{"compound": "Sr2(HF2)(PF6)F2", "space_group": "#2", "method": "r2SCAN shifted to the HSE06 gap", "index of refraction at 32° to the b-axis for a wavelength of 589 nm": 1.40, "principal refractive index at 589 nm (49° from a)": 1.42, "refractive index at 28° from [001] at a wavelength of 589 nm": 1.43}
{"compound": "SrTcBr6", "space_group": "#12", "method": "r2SCAN+rVV10 shifted to the HSE06 gap", "refractive index at 37° from [001] at a wavelength of 589 nm": 2.30, "refractive index n_b at 589 nm": 2.33, "principal refractive index at 589 nm (21° from a)": 2.37}
{"compound": "KCuC2", "space_group": "#131", "method": "r2SCAN shifted to the HSE06 gap", "index of refraction at 589 nm for light polarized perpendicular to the c-axis": 2.17, "RI at 589 nm (along c)": 1.75}
{"compound": "Tl2LaPuSe4", "space_group": "P2/m", "method": "r2SCAN+rVV10 shifted to the HSE06 gap", "589 nm index of refraction with vibration direction nearly normal to (001)": 2.69, "principal refractive index at 589 nm (6° from a)": 2.76, "refractive index n_b at 589 nm": 2.85}
{"compound": "KNaPb2As2", "space_group": "#156", "method": "r2SCAN shifted to the HSE06 gap + spin-orbit coupling", "index of refraction at 589 nm for light polarized perpendicular to the c-axis": 4.33, "RI at 589 nm (along c)": 3.10}
{"compound": "CuPtF6", "space_group": "#2", "method": "r2SCAN shifted to the HSE06 gap", "index of refraction at 12° to the b-axis for a wavelength of 589 nm": 1.83, "principal refractive index at 589 nm (34° from a)": 1.85, "refractive index at 46° from [001] at a wavelength of 589 nm": 1.90}
{"compound": "TaVFe2Sb2", "space_group": "#6", "method": "r2SCAN shifted to the HSE06 gap", "principal refractive index at 589 nm (32° from a)": 5.70, "refractive index n_b at 589 nm": 5.79, "refractive index at 52° from [001] at a wavelength of 589 nm": 5.90}
{"compound": "TaNSe", "space_group": "#166", "method": "r2SCAN+rVV10 shifted to the HSE06 gap", "index of refraction at 589 nm for light polarized perpendicular to the c-axis": 4.29, "RI at 589 nm (along c)": 3.58}
{"compound": "V2O3F", "space_group": "#63", "method": "r2SCAN+U shifted to the HSE06 gap", "a-axis refractive index at 589 nm": 2.54, "refractive index n_b at 589 nm": 2.40, "RI at 589 nm (along c)": 2.47}
{"compound": "Tl2ZnI4", "space_group": "#4", "method": "r2SCAN+rVV10 shifted to the HSE06 gap", "refractive index n_b at 589 nm": 2.36, "index of refraction at 589 nm approximately perpendicular to the bc-plane": 2.39, "refractive index at 3° from [001] at a wavelength of 589 nm": 2.43}
{"compound": "CaNiP2O7", "space_group": "#14", "method": "r2SCAN+U shifted to the HSE06 gap", "589 nm index of refraction with vibration direction nearly normal to (001)": 1.68, "principal refractive index at 589 nm (4° from a)": 1.70, "refractive index n_b at 589 nm": 1.70}
{"compound": "CsRbPb2As2", "space_group": "#156", "method": "r2SCAN+rVV10 shifted to the HSE06 gap", "index of refraction at 589 nm for light polarized perpendicular to the c-axis": 3.94, "RI at 589 nm (along c)": 2.89}
{"compound": "ZnAl10O16", "space_group": "#160", "method": "r2SCAN shifted to the HSE06 gap", "index of refraction at 589 nm for light polarized perpendicular to the c-axis": 1.71, "RI at 589 nm (along c)": 1.70}
{"compound": "PbCd2ZnF8", "space_group": "#10", "method": "r2SCAN shifted to the HSE06 gap", "principal refractive index at 589 nm (34° from a)": 1.63, "refractive index at 34° from [001] at a wavelength of 589 nm": 1.64, "refractive index n_b at 589 nm": 1.67}
{"compound": "CsRbK4Bi2", "space_group": "#187", "method": "r2SCAN+rVV10 shifted to the HSE06 gap", "index of refraction at 589 nm for light polarized perpendicular to the c-axis": 2.40, "RI at 589 nm (along c)": 2.96}
{"compound": "LiCuPdCl6", "space_group": "P42nm", "method": "r2SCAN shifted to the HSE06 gap", "index of refraction at 589 nm for light polarized perpendicular to the c-axis": 2.03, "RI at 589 nm (along c)": 3.11}
{"compound": "CuSbAsO6", "space_group": "#15", "method": "r2SCAN shifted to the HSE06 gap", "refractive index at 23° from [001] at a wavelength of 589 nm": 1.98, "refractive index n_b at 589 nm": 1.98, "principal refractive index at 589 nm (24° from a)": 2.04}
{"compound": "MnGe2F6", "space_group": "#15", "method": "r2SCAN+U+rVV10 shifted to the HSE06 gap", "refractive index n_b at 589 nm": 1.63, "589 nm index of refraction with vibration direction nearly normal to (001)": 1.64, "principal refractive index at 589 nm (7° from a)": 1.74}
{"compound": "RbK2AgF4", "space_group": "#63", "method": "r2SCAN shifted to the HSE06 gap", "a-axis refractive index at 589 nm": 1.48, "refractive index n_b at 589 nm": 1.48, "RI at 589 nm (along c)": 1.47}
{"compound": "C16H38Br2N2O2", "space_group": "#2", "method": "r2SCAN+rVV10 shifted to the HSE06 gap", "refractive index at 38° from [001] at a wavelength of 589 nm": 1.63, "principal refractive index at 589 nm (36° from a)": 1.64, "index of refraction at 47° to the b-axis for a wavelength of 589 nm": 1.65}
{"compound": "ScTaNbO6", "space_group": "#102", "method": "r2SCAN shifted to the HSE06 gap", "index of refraction at 589 nm for light polarized perpendicular to the c-axis": 2.45, "RI at 589 nm (along c)": 2.79}
{"compound": "Sc2Se3", "space_group": "#15", "method": "r2SCAN shifted to the HSE06 gap", "refractive index n_b at 589 nm": 3.42, "index of refraction at 589 nm approximately perpendicular to the bc-plane": 3.50, "refractive index at 3° from [001] at a wavelength of 589 nm": 3.56}
{"compound": "Nd(SO4)(OH)", "space_group": "#14", "method": "r2SCAN shifted to the HSE06 gap", "refractive index at 21° from [001] at a wavelength of 589 nm": 1.73, "refractive index n_b at 589 nm": 1.75, "principal refractive index at 589 nm (42° from a)": 1.75}
{"compound": "Y3MoO6", "space_group": "#148", "method": "r2SCAN+U shifted to the HSE06 gap", "index of refraction at 589 nm for light polarized perpendicular to the c-axis": 2.09, "RI at 589 nm (along c)": 2.08}
{"compound": "C21H16O2S", "space_group": "#1", "method": "r2SCAN+rVV10 shifted to the HSE06 gap", "index of refraction at 39° to the b-axis for a wavelength of 589 nm": 1.71, "refractive index at 40° from [001] at a wavelength of 589 nm": 1.92, "principal refractive index at 589 nm (46° from a)": 1.97}
{"compound": "Sr4N2AtBr", "space_group": "#166", "method": "r2SCAN+rVV10 shifted to the HSE06 gap", "index of refraction at 589 nm for light polarized perpendicular to the c-axis": 2.37, "RI at 589 nm (along c)": 2.41}
{"compound": "CsAgBr6", "space_group": "#2", "method": "r2SCAN+rVV10 shifted to the HSE06 gap", "refractive index at 24° from [001] at a wavelength of 589 nm": 1.59, "index of refraction at 21° to the b-axis for a wavelength of 589 nm": 1.73, "principal refractive index at 589 nm (58° from a)": 3.30}
{"compound": "Rb3NbTe3Se", "space_group": "#160", "method": "r2SCAN+rVV10 shifted to the HSE06 gap", "index of refraction at 589 nm for light polarized perpendicular to the c-axis": 3.01, "RI at 589 nm (along c)": 2.68}
{"compound": "SrLaO2Br", "space_group": "Cmcm", "method": "r2SCAN shifted to the HSE06 gap", "a-axis refractive index at 589 nm": 1.94, "refractive index n_b at 589 nm": 1.87, "RI at 589 nm (along c)": 1.96}
{"compound": "Tl3CeCl7", "space_group": "#8", "method": "r2SCAN+rVV10 shifted to the HSE06 gap", "principal refractive index at 589 nm (26° from a)": 2.57, "refractive index n_b at 589 nm": 2.90, "refractive index at 46° from [001] at a wavelength of 589 nm": 3.16}
{"compound": "Na2IrH5", "space_group": "#62", "method": "r2SCAN shifted to the HSE06 gap + spin-orbit coupling", "a-axis refractive index at 589 nm": 2.08, "refractive index n_b at 589 nm": 2.09, "RI at 589 nm (along c)": 2.03}
{"compound": "BaRu2O6", "space_group": "#55", "method": "r2SCAN shifted to the HSE06 gap", "a-axis refractive index at 589 nm": 3.58, "refractive index n_b at 589 nm": 3.45, "RI at 589 nm (along c)": 4.75}